First-principles data

Within GGA-PBE, Pt₂Ge (platinum germanide) in P6₃/mmc, no. 194 (using the Ni₂Ge cell parameters) is found to have a calculated band gap of 0.0 eV.
ordered Mg₀.₅Cd₀.₅O in P3m1, no. 156 (using the MgZnO₂ cell parameters) was studied in HSEsol, where its calculated band gap equals 2.3 eV.
Within GW (G0W0 from PBE), Sc2GaN3 in P-3m1 (-1% biaxial strain in the (0001) plane) is found to have a calculated band gap of 1.8 eV.
Within r²SCAN0, Y₃TaO₇ (yttrium tantalum oxide) in Cmme, no. 67 is found to have a calculated band gap of 4.5 eV.
CSiO₄ in P-3m1, no. 164 was studied in GGA-PBE, where its calculated band gap equals 1.6 eV.
cubic double perovskite Sr₂GaTaO₆ (under biaxial strain of +3% in the (110) plane, other dimensions fixed) was studied in HSE06@PBE, where its calculated band gap equals 5.6 eV.
Sc3Ga2N5 in C2/m (-2.25% biaxial strain in the (100) plane, other dimensions held) was studied in GGA-PBEsol, where its calculated band gap equals 0.6 eV.
Experimentally, Si0.5Ge0.5 (alloy, amorphous) has an optical gap of 1.45 eV (film, hydrogenated a-Si,Ge:H, about 50 at.% Ge, glow discharge, Tauc plot). SiGe in R-3m (+1% biaxial strain in the (0001) plane) was studied in revPBE, where its calculated band gap equals 0.3 eV.